With r²SCAN, we obtain for LiY3 (P63/mmc, no. 194) (remark: doubtful: the cell and its end members may not have kept one structure) a mixing energy relative to Li and Y in the P63/mmc structure of 197.9 meV/atom.